Computed values

Q: What does rev-vdW-DF2 give for Sb_Ge (next to 5 Ge, 2 Nb and 3 Ti) in TiNb2Ge6 [C222] (1 out of 24)?
A: The D(E) averaged from about 0.4 eV below to about 0.4 eV above E_F is 0.358 states/eV per atom.

Task: estimate the r2SCAN+SOC result for Zr_Sc in Mg2Sc3Pd3 [P6_3/mcm] (1 out of 12).
Answer: D(E) averaged from about 0.4 eV below to about 0.4 eV above E_F 0.706 states/eV per atom

Q: What does PBEsol give for V_Te (q = 0) in ordered InTe0.5Se0.5 [R-3m] (28 atoms/cell)?
A: The D(E) averaged from about 0.4 eV below to about 0.4 eV above E_F is 0.364 states/eV per atom.

Q: What does r2SCAN give for Vac_Te (q = 0) (4-fold site) in V4AgTe8 [I-4m2] (26 atoms/cell)?
A: The D(E) averaged from about 0.4 eV below to about 0.4 eV above E_F is 0.493 states/eV per atom, the spin polarization around the Fermi energy is 50.30 %, the total magnetization of the cell is 13.68 μB and the maximum local spin moment is 2.056 μB.

Task: estimate the PBEsol result for Ag2BiO4 [I4_1/a].
Answer: D(E) averaged from about 0.4 eV below to about 0.4 eV above E_F 0.486 states/eV per atom

Q: What does SCAN+rVV10 give for Co substituting for Cu (site 6 of 6) in Cu11Sb3 [Pm] (1 in 22)?
A: The D(E) averaged from about 0.4 eV below to about 0.4 eV above E_F is 0.241 states/eV per atom, the spin polarization around the Fermi energy is -3.95 % and the maximum local spin moment is 1.763 μB.

Task: estimate the HSE06 result for Mo_Si (q = 0) (next to 8 Mo and 2 Si) in TaMo4Si3 [C2/c] (32 atoms/cell).
Answer: D(E) averaged from about 0.4 eV below to about 0.4 eV above E_F 0.501 states/eV per atom

Q: What does r2SCAN give for V_Nb (q = 0) (site 1 of 5) in TaNb14Sn [P4/mmm] (32 atoms/cell)?
A: The D(E) averaged from about 0.4 eV below to about 0.4 eV above E_F is 1.096 states/eV per atom.

Task: estimate the optB88-vdW result for La4Te3S5 [P2].
Answer: D(E) averaged from about 0.4 eV below to about 0.4 eV above E_F 0.079 states/eV per atom

Task: estimate the N12 result for Hg_Al in TiNb2Ru4Al [R-3m] (1 out of 4).
Answer: D(E) averaged from about 0.4 eV below to about 0.4 eV above E_F 0.676 states/eV per atom

Q: What does HISS give for V_Au (q = 0) (next to 6 Au and 8 Zn) in NiAu4Zn3 [P4/mmm] (32 atoms/cell)?
A: The D(E) averaged from about 0.4 eV below to about 0.4 eV above E_F is 0.261 states/eV per atom.

Q: What does rMS-RPBEl give for Pb2HfNbO6 [Fm-3m]?
A: The D(E) averaged from about 0.4 eV below to about 0.4 eV above E_F is 0.385 states/eV per atom.

Task: estimate the PBEsol result for Re_Fe (next to 8 Fe) in D03 triiron silicide (1 out of 24).
Answer: D(E) averaged from about 0.4 eV below to about 0.4 eV above E_F 0.843 states/eV per atom, spin polarization around the Fermi energy 31.51 %, total magnetization of the cell 31.39 μB and maximum local spin moment 2.557 μB

Q: What does HSE06 give for V_Te (q = 0) in PdBiTe [P2_13] (24 atoms/cell)?
A: The D(E) averaged from about 0.4 eV below to about 0.4 eV above E_F is 0.383 states/eV per atom.

Task: estimate the HSE06 result for Cu_Fe (next to 9 Ni and 3 Pd) in Fe3CoPd2Ni6 [Pm] (1 out of 6).
Answer: D(E) averaged from about 0.4 eV below to about 0.4 eV above E_F 0.295 states/eV per atom, spin polarization around the Fermi energy -31.73 %, total magnetization of the cell 31.85 μB and maximum local spin moment 3.575 μB

Task: estimate the HSE06 result for Ti_Sc in ScCuGa2 [P4/mmm] (1 out of 8).
Answer: D(E) averaged from about 0.4 eV below to about 0.4 eV above E_F 0.393 states/eV per atom

Q: What does SOGGA give for ScHfZr6 [Amm2]?
A: The D(E) averaged from about 0.4 eV below to about 0.4 eV above E_F is 1.028 states/eV per atom.

Task: estimate the r2SCAN result for Ca_Pd (q = 0) in Ca2RhPdN [P4/mmm] (40 atoms/cell) (remark: doubtful: the average over energy may be far from the value at the Fermi level itself, and can even change the other way).
Answer: D(E) averaged from about 0.4 eV below to about 0.4 eV above E_F 0.387 states/eV per atom

Q: What does SOGGA give for Sr3FeN3 [P63/m]?
A: The D(E) averaged from about 0.4 eV below to about 0.4 eV above E_F is 0.377 states/eV per atom and the maximum local spin moment is 1.575 μB.

Task: estimate the PBEsol result for Ru6Pt [C2/m].
Answer: D(E) averaged from about 0.4 eV below to about 0.4 eV above E_F 1.011 states/eV per atom

Task: estimate the LDA result for P_S (site 1 of 6) in TaW2S6 [Cm] (1 out of 30) (remark: doubtful: the average over energy may be far from the value at the Fermi level itself, and can even change the other way).
Answer: D(E) averaged from about 0.4 eV below to about 0.4 eV above E_F 0.345 states/eV per atom

Task: estimate the rMS-RPBEl result for CaSb3 [C2/m].
Answer: D(E) averaged from about 0.4 eV below to about 0.4 eV above E_F 0.216 states/eV per atom

Task: estimate the vdW-DF-cx result for S substituting for O (next to 2 Ir and 1 Ni) in IrNiO4 [I41md] (1 in 16).
Answer: D(E) averaged from about 0.4 eV below to about 0.4 eV above E_F 0.626 states/eV per atom, spin polarization around the Fermi energy -0.28 %, total magnetization of the cell 3.395 μB and maximum local spin moment 0.949 μB

Task: estimate the HISS result for Hf_Ti (3-fold site) in Ti4AlC3 [P6_3/mmc] (Hf doping level: 12.5%).
Answer: D(E) averaged from about 0.4 eV below to about 0.4 eV above E_F 0.187 states/eV per atom